* amorphous SiO2 with 4.1 OH per nm², N atom (in a molecule with no bond to the surface; bonded to 2 C; accepting an H bond from O) of intact adsorbed 1,2,4-triazole, coverage 0.69 per nm²: PBEsol ΔSCF on r2SCAN+rVV10 geometries (remark: not checked against measurements; one small patch, and a learned potential made the glass; the surface is metastable, as it has a lower form) core-level N 1s binding-energy shift (relative to N bonded to 2 C in gaseous triazole) 0.29 eV